Computed values

Crystal & Symmetry & System & Theory & Result \\
\hline
CaNiAgGe & P4/nmm & Si_Ge, 1 in 8 & GAM & average DOS within approximately ±0.4 eV of the Fermi level 0.605 states/eV per atom \\
Al9Ni4Pt2 & R3 & - & HSE06 hybrid DFT & average DOS within approximately ±0.4 eV of the Fermi level 0.199 states/eV per atom; ΔE_mix vs. P-3m1 Al3Ni2 and P-3m1 Al3Pt2 11.53 meV/atom \\
LuPd2Si2 & I4/mmm & V_Si^×, 25-atom cell & HSE06 hybrid DFT & average DOS within approximately ±0.4 eV of the Fermi level 0.386 states/eV per atom \\
Co4Pd5Ni4 & I4/m & - & r2SCAN meta-GGA & average DOS within approximately ±0.4 eV of the Fermi level 0.893 states/eV per atom; spin polarization near the Fermi level -71.40 %; maximum local spin moment 2.086 Bohr magnetons \\
YPd5Al2 & Fmmm & Sn_Al, 1 in 8 & r2SCAN+rVV10 & average DOS within approximately ±0.4 eV of the Fermi level 0.247 states/eV per atom \\
Pd12Au3Sb & P4/mmm & In_Au (site 1 of 2), 1 in 6 & GGA-PBEsol & average DOS within approximately ±0.4 eV of the Fermi level 0.951 states/eV per atom \\
Zr4CN3 & P-1 & V_Zr^× (site 5 of 5), 32-atom cell & GGA-PBEsol & average DOS within approximately ±0.4 eV of the Fermi level 0.239 states/eV per atom \\
La2Rh5B4 & Fmmm & Pt_Rh (site 1 of 3), 1 in 15 & r2SCAN meta-GGA & average DOS within approximately ±0.4 eV of the Fermi level 0.362 states/eV per atom \\
Sc2Pt4AlSi3 & P-4m2 & Ge_Si (8-fold site), 1 in 12 & optB88-vdW & average DOS within approximately ±0.4 eV of the Fermi level 0.538 states/eV per atom \\
Sc4PdGa3 & Pmm2 & - & GAM & average DOS within approximately ±0.4 eV of the Fermi level 0.862 states/eV per atom \\
Pd2Ge & P31m & Au_Pd (11-fold site), 1 in 18 & vdW-DF3-opt2 & average DOS within approximately ±0.4 eV of the Fermi level 0.207 states/eV per atom \\
Pd5Al2 & C2/c & - & r2SCAN+SOC & average DOS within approximately ±0.4 eV of the Fermi level 0.372 states/eV per atom \\